Computed values

vdW-DF-cx predicts that ordered CoSi₀.₂₅Ge₀.₇₅ (R3, rhombohedral) has a ΔHf of -0.31 eV atom⁻¹.